First-principles data

Task: estimate the PET-OMat-S (machine-learned potential) result for the (100) surface of Bi₂Se₃ in P2₁/m (21.7 Å slab).
Answer: γ_surf 0.08 J/m^2

Task: estimate the HSE result for the (001) surface of AgBO₂ in C2/c (7.6 Å slab).
Answer: γ_surf 0.53 J/m^2

Q: What does PET-OMat-S (machine-learned potential) give for the (110) surface of quaternary Heusler MnRhCoSn (4.3 Å slab)?
A: The γ_surf is 1.49 J/m^2.

Task: estimate the r²SCAN result for the (101̄0) surface of Sr₂Au₃Ga₆ in P6̄2m (20.3 Å slab).
Answer: γ_surf 0.85 J/m^2

Q: What does r2SCAN+rVV10 give for the (001) surface of VNi in P4/nmm (10.8 Å film)?
A: The γ_surf is 3.31 J/m^2.

Task: estimate the r2SCAN+SOC result for the (11-20) surface of CuGeAsSe in R3m (7.9 Å film) (remark: doubtful: it includes the strain energy of another functional's geometry).
Answer: γ_surf 0.55 J/m^2

Task: estimate the r²SCAN result for the (112̄0) surface of Mn₃Co₃Si₂ in R3m (5.9 Å slab).
Answer: γ_surf 1.94 J/m^2

Q: What does DFT-LDA give for the (10-10) surface of ScNb2B6 in P6/mmm (4.6 Å film) (remark: doubtful: it includes the strain energy of another functional's geometry)?
A: The γ_surf is 4.37 J/m^2.

Task: estimate the PET-OMat-S (machine-learned potential) result for the (100) surface of SrRuSn₃ in I4mm (7.2 Å slab).
Answer: γ_surf 0.67 J/m^2

Q: What does EAM (force field) give for the (100) surface of Zr₈Au in I4/mmm (9.5 Å slab)?
A: The γ_surf is 1.48 J/m^2.

Q: What does GGA-PBEsol give for the (110) surface of Pb4SnS5 in I4/m (6.6 Å film)?
A: The γ_surf is 0.35 J/m^2.

Q: What does r2SCAN+SOC give for the (101̄0) surface of Sc₃Au₂CuZn₃ in P6̄2m (18.2 Å slab) (remark: doubtful: it includes the strain energy of another functional's geometry)?
A: The γ_surf is 1.64 J/m^2.

Task: estimate the HSE result for the (110) surface of SrMg₃La₂ in P4/mmm (5.6 Å slab) (remark: doubtful: it includes the strain energy of another functional's geometry).
Answer: γ_surf 0.70 J/m^2

Task: estimate the WC result for the (112̄0) surface of MgHgBeS₃ in P3m1 (7.7 Å slab) (remark: doubtful: it includes the strain energy of another functional's geometry).
Answer: γ_surf 0.38 J/m^2

Q: What does HISS give for the (110) surface of ZnAl3 in P4/mmm (8.0 Å film) (remark: doubtful: it includes the strain energy of another functional's geometry)?
A: The γ_surf is 1.08 J/m^2.

Q: What does HSE give for the (001) surface of Au6Ag5Ge in Immm (12.2 Å film) (remark: doubtful: it includes the strain energy of another functional's geometry)?
A: The γ_surf is 0.92 J/m^2.